Computed values

1. cubic ordered In0.25Al0.75As (P-43m, No. 215), beryllium at the aluminum position, alloy with an ordered atomic arrangement: DFT-r2SCAN nearest-neighbour distance d_NN of Be (neighbour: As), charge -1 2.32 Å, Be off-site displacement, q = -1 0.00 Å
2. cubic ordered In0.75Al0.25As (P-43m, No. 215), beryllium at the indium position, alloy with an ordered atomic arrangement: DFT-HSE06 nearest-neighbour distance d_NN of Be (neighbour: As), charge -1 2.31 Å, Be off-site displacement, q = -1 0.01 Å